* VCo2Ge in Fm-3m, #225, under 12 GPa pressure: LDA net magnetization 0.51 μB/atom
* α′-CoFe: GGA-PBE net magnetization 2.25 μB/atom [expt.: saturation moment per atom 2.35 μB (CsCl type (B2), atomically ordered)]
* Cd3ZnTe2Se2 in Cmm2, +1% biaxial strain in the (010) plane: LDA (remark: doubtful: the gap is so narrow that the bands may be inverted) electron band mass 0.03 m_0
* alpha-quartz GeO2 in P3_221, #154, under biaxial strain of +0.75% in the (11-20) plane: PBE0@PBE calculated bandgap energy 5.80 eV [expt.: unstrained GeO2 (hexagonal, quartz type, P3121): band gap 6.6 eV]
* hexagonal ZnSe, under biaxial strain of +3% in the (0001) plane: WC directionally averaged hole effective mass (harmonic mean) 0.182 m_0 [expt.: unstrained ZnSe (phase not stated): hole mass 0.6 m_e (300 K, zincblende and wurtzite not distinguished)]
* HfWB2 in Amm2, #38: LDA calculated density 14.46 g/cm3, ⟨dNN⟩ 2.103 angstrom, a 3.126 angstrom, lattice constant b 3.235 angstrom, lattice constant c 8.724 angstrom, ⟨dNN⟩ (Hf site, 7-fold coordination) 2.436 angstrom
* Zr3HfO8 in P-4m2, +2.25% biaxial strain in the (001) plane: GGA-PBEsol V/N 11.4 Å^3/atom
* Ca2LaRuO6 in R-3, #148, fixed Sr2LaRuO6 cell: HSE06@PBE highest spin moment of any atom 2.017 μB
* InGa4P2Sb3 in R3m, #160: r2SCAN+rVV10 (remark: doubtful: it includes the strain energy of another functional's geometry) formation energy per atom -0.25 eV per atom
* antiperovskite MgCNi3: GGA-PBE a 3.819 angstrom, calculated density 6.332 g/cm3, ⟨dNN⟩ 2.068 angstrom [expt.: a = 3.811 Å (cubic antiperovskite)]
* ScTaAlAs in Pmmn, #59: PET-OMAD-S (machine-learned potential) V/N 18.8 Å^3/atom
* TaVS5 in I4mm, #107, under 1 GPa pressure: GGA-PBEsol V/N 30.5 Å^3/atom
* Sn3Ge2 in P4/mbm, #127, under uniaxial strain of +0.5% in the [110] direction: GFN1-xTB (tight binding) elastic strain energy 0.037 meV per atom, axial stress under uniaxial loading (tensile positive) 0.449 GPa
* Cd4SSe2Te in P3m1, #156: Stillinger-Weber (force field) GH 28.34 GPa, Hill-averaged Young's modulus 71.70 GPa, single-crystal elastic constant C11 87.86 GPa, single-crystal elastic constant C12 32.27 GPa, single-crystal elastic constant C13 30.02 GPa, single-crystal elastic constant C33 97.89 GPa
* CdHgSe2 in P3m1, #156: Stillinger-Weber (force field) single-crystal elastic constant C44 22.24 GPa, ν_VRH 0.297, longitudinal sound speed in the polycrystalline material 3.492 km s⁻¹, polycrystalline shear wave velocity 1.875 km s⁻¹, ΘD (elastic) 205.5 K
* Ga2Al2GeO8 in C2/m, +1% uniaxial strain along [010]: r2SCAN+rVV10 calculated minimum direct band gap 3.651 eV
* A15 Cr3Si, under biaxial strain of -1.2% in the (111) plane: GGA-PBEsol near-Fermi-level density of states (DOS, window half-width ≈ 0.2 eV) 0.700 states/eV per atom
* Cd2AsI in P-6m2: r²SCAN V/N 27.4 Å^3/atom
* alpha-MoO3 in Pnma: LDA formation energy per atom -2.08 eV per atom [expt.: formation enthalpy -745 kJ/mol (orthorhombic, 298 K)]
* WMo3N4 in P-1, #2: MACE-MPA-0 (machine-learned potential) V/N 9.9 Å^3/atom
* Pt4CoAl3 in P3m1, #156: PET-OMat-S (machine-learned potential) GH 52.15 GPa, Hill-averaged Young's modulus 142.0 GPa, single-crystal elastic constant C11 213.4 GPa, single-crystal elastic constant C12 130.6 GPa, single-crystal elastic constant C13 138.1 GPa, single-crystal elastic constant C33 323.3 GPa
* Zr3Bi in P6_3/mmc, #194: GGA-PBEsol near-Fermi-level density of states (DOS, window half-width ≈ 0.2 eV) 1.202 states/eV per atom
* Ti3SnS8, 2D sheet: HSEsol calculated minimum direct band gap 0.422 eV
* A15 Mo3Ir, under biaxial strain of -1.2% in the (001) plane: r²SCAN near-Fermi-level density of states (DOS, window half-width ≈ 0.2 eV) 1.079 states/eV per atom
* HfSeTe, 2D sheet: GGA-PBEsol (remark: without LO-TO splitting) highest optical phonon frequency at Γ 212 1/cm
* hcp Rb in P6_3/mmc, #194: MACE-MPA-0 (machine-learned potential) single-crystal elastic constant C44 0.72 GPa
* TiNbCN in P-6m2, #187: GGA-PBEsol calculated density 5.777 g/cm3, ⟨dNN⟩ 2.071 angstrom, a 3.588 angstrom, lattice constant c 4.300 angstrom, ⟨dNN⟩ (Ti site, 4-fold coordination) 2.091 angstrom
* VCoSi in F-43m, #216: r²SCAN formation energy per atom -0.55 eV per atom
* In2B3N3As2 in R3m, #160: rVV10 formation energy per atom 0.19 eV per atom
* A15 Nb3Ge in Pm-3n: PET-OMat-S (machine-learned potential) incompressibility 161 GPa
* C11b MoSi2: LDA softest optical mode frequency at q = 0 (negative if unstable) 279.7 1/cm
* BaHfZn2 in P4/mmm, #123, under uniaxial strain of -2% in the [110] direction: GGA-PBEsol a 3.375 angstrom, lattice constant c 7.834 angstrom, calculated density 8.312 g/cm3, ⟨dNN⟩ 2.937 angstrom, shortest center-to-vertex distance in the Hf coordination polyhedron 2.792 angstrom, first-shell Hf bond distance (max.) 2.820 angstrom